DFT results

Formula; Symmetry; Case; Functional; Result
GaAl4As5; Imm2; neutral As vacancy (next to 4 Al), 30-atom cell; HSE03; "calculated widest band gap in the vicinity of the Fermi level 0.455 eV; calculated highest occupied to lowest unoccupied eigenvalue gap 0.000 eV"
CaZrO3; P3m1; Sc substituting for Zr, under +2% of biaxial strain in the (0001) plane (on the ordered crystal's own axes), 1 in 6; LDA; "a-axis length 3.596 angstrom; length of lattice vector c 5.476 angstrom; ⟨d⟩ from the doped site to its 4 NNs 2.028 angstrom; ΔV/V (per-atom volumes) 0.172 %"
3R-InCuO₂; -; lead substituting for copper, substituted fraction x = 1/7; PET-MAD-S 1.6 (machine-learned potential); substitution energy E_sub 0.40 eV
ReMo₃S₈; #8; -; PBE+D3(BJ); average interlayer spacing 5.994 angstrom
(101̄0)-oriented VTa₂C₃ surface; #164; 8.1 Å thick layer; GGA-PBE; γ_surf 3.24 J/m2
Al₃PtCoNi; #99; -; PET-OMat-S (machine-learned potential); E_f -0.72 eV per atom
TiSiGe; #13; neutral titanium-on-silicon antisite, 24 atoms/cell; GGA-PBEsol; "average outward movement of the atoms coordinating the defect site 0.029 angstrom; greatest distance moved by any host atom 0.141 angstrom"
(112̄0)-oriented AlGaInP₃ surface; #156; 5.9 Å thick layer; LDA; ionisation energy 5.66 eV